Task: estimate the r2SCAN + spin-orbit coupling result for valence-band holes in Hf₂Pd₂AlBi in I-42d, No. 122 (remark: The undoped crystal's own electrons and holes change the coefficient by 10 μV/K or more up to 10¹⁹ per cm³ at 600 K and up to 10²⁰ at 900 K, and the second set's often at heavier doping and lower temperature too. Those values, of which some even have their sign reversed, hang on the gap, and on giving electrons and holes the same relaxation time. HSE06 gives these bands a gap of 0.56 eV).
Answer: Seebeck coefficient at 300 K and a carrier concentration of 1e+18 cm⁻³ 622 uV/K, Seebeck coefficient at 300 K and a carrier concentration of 1e+19 cm⁻³ 424 uV/K, Seebeck coefficient at 300 K and a carrier concentration of 1e+20 cm⁻³ 231 uV/K and Seebeck coefficient at 300 K and a carrier concentration of 1e+21 cm⁻³ 72 uV/K

Q: What does HSE06 + spin-orbit coupling give for conduction electrons in rhombohedral BaMg<sub>2</sub>(PO<sub>4</sub>)<sub>2</sub> in R-3, no. 148?
A: The Seebeck coefficient at 300 K and a carrier concentration of 1e+18 cm⁻³ is -386 uV/K, the Seebeck coefficient at 300 K and a carrier concentration of 1e+19 cm⁻³ is -197 uV/K and the Seebeck coefficient at 300 K and a carrier concentration of 1e+20 cm⁻³ is -60 uV/K.

Task: estimate the r2SCAN + spin-orbit coupling result for conduction electrons in orthorhombic SrTiSi<sub>2</sub>O<sub>7</sub> in Cmcm, no. 63.
Answer: Seebeck coefficient at 300 K and a carrier concentration of 1e+18 cm⁻³ -739 uV/K, Seebeck coefficient at 300 K and a carrier concentration of 1e+19 cm⁻³ -541 uV/K, Seebeck coefficient at 300 K and a carrier concentration of 1e+20 cm⁻³ -344 uV/K and Seebeck coefficient at 300 K and a carrier concentration of 1e+21 cm⁻³ -158 uV/K

Q: What does HSE06 + spin-orbit coupling give for conduction electrons in monoclinic Bi<sub>2</sub>Te<sub>2</sub>Se in P2<sub>1</sub>/m, no. 11?
A: The Seebeck coefficient at 300 K and a carrier concentration of 1e+18 cm⁻³ is -246 uV/K, the Seebeck coefficient at 300 K and a carrier concentration of 1e+19 cm⁻³ is -183 uV/K, the Seebeck coefficient at 300 K and a carrier concentration of 1e+20 cm⁻³ is -100 uV/K and the Seebeck coefficient at 300 K and a carrier concentration of 1e+21 cm⁻³ is -24 uV/K.